## NaGaHfCl₆ (P3̄1c)
r2SCAN+rVV10 results
energy separation between the two highest valence bands: 0.50 eV

## Na₃Sc₂SbTe₆ (C2/m)
r2SCAN+rVV10 results
energy separation between the two highest valence bands: 0.20 eV